Ba7TiN6 [Pbcn] | r²SCAN | formation energy from the elements: -0.88 eV atom⁻¹
Na2BaPtH8 [P-3m1] | r2SCAN shifted to the HSE06 gap | zero-frequency electronic refractive index: 1.86 | high-frequency dielectric constant ε_∞: 3.47 | 589 nm refractive index: 1.93 | Δn (long-wavelength limit): 0.019 | double refraction for 589 nm light: 0.011 | direct absorption edge (α = 1 μm⁻¹): 3.24 eV
Ce3Mg2Pt3Ga intermetallic [Amm2, #38] | r²SCAN | saturation magnetisation μ_0M_s: 0.18 T | spin polarization P at the Fermi energy: 46 %
Ni2HfSnO6 (nickel hafnium tin oxide) [R3, #146] | HSE | largest sphere-integrated Ni moment magnitude: 1.70 Bohr magnetons